formula, space group, system, theory, computed band gap E_g [eV]
MnZnS2, "Cm, #8", "+2% biaxial strain in (010), no Poisson relaxation", HSE06, 3.06